Calculated properties

Task: estimate the hybrid DFT (HSE06) result for an O vacancy (charge +1; the missing O was bonded to 1 In, 1 Ga and 1 Zn; nearest metals In at 2.3 Å, Zn at 2.3 Å, Ga at 2.6 Å, Zn at 3.2 Å and Zn at 3.4 Å) in underdense amorphous InGaZnO4 of density 5.53 g/cm³ (remark: not checked against measurements; a learned potential made the glass; it may ionize in a larger cell).
Answer: Eq − ½(E_(q−1) + E_(q+1)) (> 0: charge state q never stable) 0.00 eV